DFT results

[DFT (r2SCAN)] orthorhombic Sn2IF3 (space group Cmcm): mean Bader charge on tin atoms = 1.51 e, mean Bader charge on iodine atoms = -0.63 e, mean Bader charge on fluorine atoms = -0.79 e
[r²SCAN+rVV10] monoclinic BaPb2Sn3Te6 (space group C2/m), tin-119 Mössbauer spectra: average isomer shift relative to CaSnO3 or SnO2 = 3.66 mm/s
[DFT (r2SCAN)] orthorhombic K3AmSi2O7 (space group Cmcm): crystal binding energy relative to isolated atoms = 5.40 eV/atom, calculated density = 4.17 g cm⁻³, energy of formation including the spin-orbit interaction = -2.789 eV/atom
[r²SCAN+rVV10] orthorhombic Sr4Sb2S (space group Cmce): electron effective mass me* along the c direction = 0.23 m0, electron effective mass along [010] = 0.53 m0, effective electron mass in the a direction = 0.97 m0
[DFT (r2SCAN)] cubic SrIrSi (space group P213): ħω_p = 3.52 eV, root mean square (RMS) electron velocity on the Fermi surface = 3.79 ×10⁵ m/s, ρ0λ product = 17.4 ×10⁻¹⁶ Ω m²
[DFT (r2SCAN)] ScMn2BC (space group Cmcm): unscreened free-electron (Drude) plasma energy = 2.52 eV, minimum unscreened plasma energy over polarizations = 1.29 eV, first (lowest) plasmon energy = 11.21 eV, solar energy absorption of an opaque layer = 44 %, visible light transmittance of a 10 nm film = 21 %, hyperbolic spectral bandwidth Δ(ħω) = 0.00 eV
[r²SCAN+U] FeInNpO6 (space group P42nm): saturation magnetisation μ_0M_s = 0.62 T
[r²SCAN+U] triclinic CoTi(PO4)2 (space group P-1): shortest P–O distance = 1.49 angstrom, shortest Ti–O distance = 1.89 angstrom, shortest Co–O distance = 1.97 angstrom
[DFT (r2SCAN)] LiPbBiF8 (space group I-4): cell volume per atom = 13.6 Å³/atom
[r²SCAN+rVV10] monoclinic SrPt2Bi2 (space group P21/m): reflectance at a wavelength of 450 nm = 40 %, reflectance at a wavelength of 550 nm = 46 %, reflectance at a wavelength of 633 nm = 50 %, reflectance at a wavelength of 650 nm = 52 %
[r²SCAN+rVV10] tetragonal Ba2WS5 (space group I4mm): electron effective mass = 0.88 m0
[r²SCAN+rVV10] cubic Ce3Pd3Bi4 (space group I-43d): saturation magnetisation μ_0M_s = 0.037 T, spin polarization of the density of states at the Fermi level = 13 %
[DFT (r2SCAN)] rhombohedral Sr3Ag2 (space group R-3): ε1 at 633 nm = -8.8, ε2 at 633 nm = 7.3
[DFT (r2SCAN)] orthorhombic HfNbSb (space group Pnma): n(Hf 5d) per atom summed over filled states = 3.2, occupied Hf 5d band center relative to the Fermi level = -2.57 eV, n(Nb 4d) per atom summed over filled states = 4.5, occupied Nb 4d band center relative to the Fermi level = -2.36 eV, n(Sb 5s) per atom summed over filled states = 1.4, occupied Sb 5s band center relative to the Fermi level = -11.03 eV
[r²SCAN+rVV10] monoclinic Fe3At8 (space group C2/m): magnitude of the Fe spin magnetic moment with spin-orbit coupling = 3.50 Bohr magnetons
[r²SCAN+rVV10] orthorhombic BaCuSb2Te4 (space group Cmcm): ħω_p = 2.81 eV, root mean square (RMS) electron velocity on the Fermi surface = 7.19 ×10⁵ m/s, ρ0λ product = 49.0 ×10⁻¹⁶ Ω m², minimum plasma frequency = 0.69 eV, maximum plasma energy ħω_p = 4.33 eV, product of resistivity and electron mean free path along the most favourable axis = 22.0 ×10⁻¹⁶ Ω m²
[DFT (r2SCAN)] monoclinic CaSnGe2O6 (space group C2/c): electron effective mass along a direction 4° from [001] = 0.59 m0, electron effective mass along [010] = 1.9 m0, electron effective mass at 4° from the normal to the bc plane = 2.0 m0
[r²SCAN+U] monoclinic ZrTiMoO6 (space group Pc): hole effective mass at 18 degrees from the direction perpendicular to the bc plane = 1.2 m0, mh* along b = 4.2 m0, effective hole mass along a direction tilted 18° from the c axis = 5.5 m0
[DFT (r2SCAN)] cubic YCr2Al20 (space group Fd-3m): principal component of the electric field gradient at the yttrium site = 0.00 ×10²¹ V/m², principal component of the electric field gradient at the chromium site = -1.80 ×10²¹ V/m², ηQ(Cr) = 0.00, Cr quadrupolar coupling constant CQ (absolute value) = 6.52 MHz, highest ν_NQR(Cr) = 3.26 MHz
[DFT (r2SCAN)] MgIrPdIn (space group F-43m): imaginary part of the interband dielectric function at 3 eV = 7.8, imaginary part of the interband dielectric function at 5 eV = 6.2
[DFT (r2SCAN)] triclinic Pt2Zn13 (space group P-1): bulk modulus B0 = 90 GPa
[DFT (r2SCAN)] tetragonal Zr2FePdBi2 (space group I-42d): Pugh's ratio B/G = 2.32, compressional wave velocity = 4.42 km/s, transverse elastic wave velocity vt = 2.31 km/s, vm = 2.59 km/s, Debye temperature θD = 278 K, minimum phonon thermal conductivity = 0.66 W m⁻¹ K⁻¹
[DFT (r2SCAN)] orthorhombic LiBa5GaN3F5 (space group Pnma): n(Ba 5p) per atom summed over filled states = 5.9, band center ε_5p − E_VBM of occupied Ba states = -12.55 eV, n(Ga 4s) per atom summed over filled states = 0.9, band center ε_4s − E_VBM of occupied Ga states = -7.35 eV, n(Ga 4p) per atom summed over filled states = 1.3, band center ε_4p − E_VBM of occupied Ga states = -2.57 eV
[hybrid DFT (HSE06)] rhombohedral MgSn4Te5 (space group R-3m): calculated Eg = 0.21 eV